Crystal	Space group	System	Functional	Result
tetragonal Hf2 Zn1	I4/mmm	-	r²SCAN	shear modulus 65 GPa; Young's modulus 166 GPa
monoclinic Al1 Cu1 Se1 Te1	Cc	(010) surface plane	r²SCAN	semilocal electron affinity 3.72 eV; semilocal ionisation energy 5.23 eV
trigonal Mg2 O3 Zn1	P-3m1	-	r²SCAN+rVV10	magnetic moment 0.00 μB/atom
hexagonal As2 Ga2 Sr1	P63/mmc	elements: metals	r²SCAN	energy of the cheapest swap of two unlike atoms 2.57 eV
orthorhombic La2 Ni1 Sn4	Amm2	(113) surface plane, spin-restricted	r²SCAN	surface energy 0.84 J/m2
tetragonal Mg2 Rh1	I4/mmm	face: (0 0 1)	r²SCAN	share of the equilibrium shape on {001} 44 %
monoclinic In2 Mg3 Sc3	Pm	-	r²SCAN	volume 22.2 Å³/atom
rhombohedral As1 Mg1 Tl1	R-3m	-	optB86b-vdW	formation energy -0.36 eV/atom
orthorhombic Ge3 Ni1 Tm1	Cmmm	(100) surface plane, spin-restricted	r²SCAN	surface energy 1.15 J/m2
HoOs2	P63/mmc	-	r²SCAN	formation energy -0.39 eV/atom
Be15RuO16	Cm	(041) surface	r²SCAN	surface energy 1.19 J/m2
tetragonal Pt6 Sb1 Sc1	P4/mmm	-	r²SCAN	density 17.16 g/cm³; energy above competing phases 60 meV/atom; cohesive energy 5.74 eV/atom; states at Fermi level 0.40 per eV per atom